Calculated properties

We ran rev-vdW-DF2//r²SCAN+rVV10 on the reaction O(g) → O(surface) on Si₀.₅Ge₀.₅(100)-(2×1):H surface (one H on each dimer atom) with 13.1 O per nm² then adsorbed (A = 1.23 nm² per surface cell) (remark: r2SCAN+rVV10 missed its lab check on metals; a rebuilt layer, which a real surface needn't reach; one random arrangement of the alloy) and found that its avg. reaction energy, zero to current coverage is -6.78 eV. When the reaction OH(surface) + HBr(g) → Br(surface) + H2O(g) on hydroxylated monoclinic HfO₂(1̄11) surface bearing 2.3 terminal OH/nm² and 2.3 bridging OH/nm², after 4.6 OH/nm² were substituted by Br (A = 1.31 nm² per surface cell) is calculated with rev-vdW-DF2//r²SCAN+rVV10 (remark: not checked against measurements), the avg. reaction energy, zero to current coverage is -0.24 eV and the interval-averaged reaction energy (coverage from 3.1/nm² to the current coverage) is 0.06 eV. We ran RPBE//r²SCAN+rVV10 on the reaction O(surface) + 2 HF(g) → 2 F(surface) + H2O(g) on initially clean w-ZnO(101̄0) after exchanging 8.9 O per nm² for 2 F each (A = 1.34 nm² per surface cell) (remark: not checked against measurements) and found that its avg. reaction energy, zero to current coverage is -1.08 eV and its interval-averaged reaction energy (coverage from 6.0/nm² to the current coverage) is -0.27 eV. We ran HSE06//r²SCAN+rVV10 on the reaction H(g) → H(surface) on rearranged bare β-Ga₂O₃(010) after hydrogen adsorption to a coverage of 7.3 nm⁻² (A = 1.37 nm² per surface cell) (remark: not checked against measurements; a rebuilt layer, which a real surface needn't reach) and found that its avg. reaction energy, zero to current coverage is -2.85 eV. We ran HSE06//r²SCAN+rVV10 on the reaction H(surface) + HI(g) → I(surface) + H2(g) on Si(100)-(2×1) passivated with one H per dimer atom, in which 5.1 H/nm² have been swapped for I (A = 1.18 nm² per surface cell) (remark: r2SCAN+rVV10 missed its lab check on metals) and found that its avg. reaction energy, zero to current coverage is -0.62 eV and its interval-averaged reaction energy (coverage from 3.4/nm² to the current coverage) is -0.45 eV. When the reaction HCl(g) → Cl(surface) + 1/2 H2(g) on clean p(2×2)-reconstructed Ge(100) surface with asymmetric (buckled) dimers after uptake of 12.5 Cl atoms/nm² (A = 1.28 nm² per surface cell) is calculated with r²SCAN+rVV10 (remark: this method missed its lab check on metals; a rebuilt layer, which a real surface needn't reach), the avg. reaction energy, zero to current coverage is -0.84 eV. We ran RPBE//r²SCAN+rVV10 on the reaction 1/2 H2(g) → H(surface) on initially bare Ni(111), after adsorbing 4.8 H per nm² (0.62 nm² cell) (remark: r2SCAN+rVV10 missed its lab check; its electronic state is in doubt) and found that its avg. reaction energy, zero to current coverage is -0.36 eV and its interval-averaged reaction energy (coverage from 1.6/nm² to the current coverage) is -0.35 eV. When the reaction O(g) → O(surface) on O adsorbed on clean Cu(111), coverage 1.5 nm⁻² (A = 0.66 nm² per surface cell) is calculated with r²SCAN+rVV10 (remark: this method missed its lab check), the avg. reaction energy, zero to current coverage is -4.72 eV. We ran r²SCAN+rVV10 on the reaction OH(surface) + HCl(g) → Cl(surface) + H2O(g) on hydroxylated bixbyite Y2O3(111), with 3.1 bridging OH per nm², after replacing 3.1 OH per nm² by Cl (1.94 nm² cell) (remark: not checked against measurements) and found that its avg. reaction energy, zero to current coverage is -0.73 eV and its interval-averaged reaction energy (coverage from 2.1/nm² to the current coverage) is -0.35 eV. We ran RPA@PBEsol//r²SCAN+rVV10 on the reaction HF(g) → HF(surface, split or whole) on α-cristobalite SiO₂(101) with 4.9 Q3 silanols per nm² before adsorption, after taking up 2.5 HF per nm² (A = 1.63 nm² per surface cell) (remark: not checked against measurements) and found that its avg. reaction energy, zero to current coverage is -0.95 eV. We ran r²SCAN+rVV10 on the reaction NH2(surface) + 1/2 Br2(g) → Br(surface) + 1/2 N2(g) + H2(g) on AlN(0001) with 75% of the surface Al atoms terminated by NH₂ and 25% by NH₃, after replacement of 1.0 NH₂/nm² with Br (A = 1.00 nm² per surface cell) (remark: not checked against measurements; the polar slab has an unscreened field) and found that its avg. reaction energy, zero to current coverage is -0.46 eV. We ran r²SCAN+rVV10 on the reaction OH(surface) + 1/2 Cl2(g) → Cl(surface) + 1/2 O2(g) + 1/2 H2(g) on hydroxylated rutile SnO2(110), with 4.7 terminal OH and 4.7 bridging OH per nm², after replacing 2.3 OH per nm² by Cl (A = 1.29 nm² per surface cell) (remark: not checked against measurements; sensitive to the slab's thickness) and found that its avg. reaction energy, zero to current coverage is 1.17 eV. We ran RPBE//r²SCAN+rVV10 on the reaction H(g) → H(surface) on H adsorbed on clean Mo(110), coverage 14.3 nm⁻² (A = 0.84 nm² per surface cell) (remark: r2SCAN+rVV10 missed its lab check) and found that its avg. reaction energy, zero to current coverage is -2.85 eV. When the reaction HF(g) → F(surface) + 1/2 H2(g) on F adsorbed on clean Ru(0001), coverage 7.9 nm⁻² (A = 0.76 nm² per surface cell) is calculated with RPBE//r²SCAN+rVV10 (remark: r2SCAN+rVV10 missed its lab check), the avg. reaction energy, zero to current coverage is 0.03 eV. When the reaction H(g) → H(surface) on initially bare Al(100), after adsorbing 9.4 H per nm² (1.27 nm² cell) is calculated with rev-vdW-DF2//r²SCAN+rVV10 (remark: r2SCAN+rVV10 missed its lab check), the avg. reaction energy, zero to current coverage is -2.41 eV. When the reaction HBr(g) → HBr(surface, split or whole) on clean (110) surface of rutile-phase TiO₂ following HBr adsorption to a coverage of 2.6 molecules/nm² (A = 1.15 nm² per surface cell) is calculated with rev-vdW-DF2//r²SCAN+rVV10 (remark: not checked against measurements; sensitive to the slab's thickness), the avg. reaction energy, zero to current coverage is -1.23 eV and the interval-averaged reaction energy (coverage from 1.7/nm² to the current coverage) is -1.02 eV. We ran RPBE//r²SCAN+rVV10 on the reaction Br(g) → Br(surface) on Br adsorbed on clean Pt(111), coverage 15.0 nm⁻² (A = 0.80 nm² per surface cell) (remark: r2SCAN+rVV10 missed its lab check; a rebuilt layer, which a real surface needn't reach; r2SCAN+rVV10's magnetism here may be an artefact) and found that its avg. reaction energy, zero to current coverage is -1.56 eV. When the reaction HF(g) → HF(surface, split or whole) on HF-covered GaN(101̄0) (2.0 HF/nm², initially bare) (A = 0.99 nm² per surface cell) is calculated with r²SCAN+rVV10 (remark: not checked against measurements), the avg. reaction energy, zero to current coverage is -3.03 eV and the interval-averaged reaction energy (coverage from 1.0/nm² to the current coverage) is -3.25 eV. When the reaction 2 N(surface) + 3 H2O(g) → 3 O(surface) + 2 NH3(g) on rearranged form of bare β-Si3N4(0001), after replacing 2 N by 3 O at 4.0 places per nm² (A = 1.50 nm² per surface cell) is calculated with rev-vdW-DF2//r²SCAN+rVV10 (remark: not checked against measurements; a rebuilt layer, which a real surface needn't reach; its edge-sharing tetrahedra may be unusually reactive), the avg. reaction energy, zero to current coverage is -5.10 eV and the interval-averaged reaction energy (coverage from 2.7/nm² to the current coverage) is -5.05 eV. We ran HSE06//r²SCAN+rVV10 on the reaction HCl(g) → HCl(surface, split or whole) on hydroxylated bixbyite In2O3(111), with 3.4 bridging OH per nm², after adsorbing 2.3 HCl per nm² (1.78 nm² cell) (remark: not checked against measurements; a rebuilt layer, which a real surface needn't reach) and found that its avg. reaction energy, zero to current coverage is -1.65 eV and its interval-averaged reaction energy (coverage from 1.1/nm² to the current coverage) is -1.41 eV. We ran RPBE//r²SCAN+rVV10 on the reaction 1/2 Br2(g) → Br(surface) on initially bare NiAl(110), after adsorbing 17.3 Br per nm² (0.92 nm² cell) (remark: r2SCAN+rVV10 missed its lab check; a rebuilt layer, which a real surface needn't reach) and found that its avg. reaction energy, zero to current coverage is -0.82 eV and its interval-averaged reaction energy (coverage from 13.0/nm² to the current coverage) is -0.01 eV. When the reaction OH(surface) + 1/2 Cl2(g) → Cl(surface) + 1/2 O2(g) + 1/2 H2(g) on OH-terminated a-InGaZnO₄ (rearranged) after substitution of Cl for 5.2 OH per nm² (A = 1.16 nm² per surface cell) is calculated with r²SCAN+rVV10 (remark: not checked against measurements; a rebuilt layer, which a real surface needn't reach; one patch of a glass that a learned potential made), the avg. reaction energy, zero to current coverage is 1.00 eV. We ran RPBE//r²SCAN+rVV10 on the reaction F(g) → F(surface) on initially bare InP(110), after adsorbing 4.1 F per nm² (1.47 nm² cell) (remark: r2SCAN+rVV10 missed its lab check on metals; a rebuilt layer, which a real surface needn't reach) and found that its avg. reaction energy, zero to current coverage is -4.01 eV. We ran HSE06//r²SCAN+rVV10 on the reaction H(surface) + HF(g) → F(surface) + H2(g) on 4H-SiC(0001), with one H on each top Si atom, after replacing 6.1 H per nm² by F (A = 0.98 nm² per surface cell) (remark: r2SCAN+rVV10 missed its lab check on metals; on the hexagonally stacked one of this polytype's two terraces) and found that its avg. reaction energy, zero to current coverage is -1.14 eV and its interval-averaged reaction energy (coverage from 3.1/nm² to the current coverage) is -1.12 eV.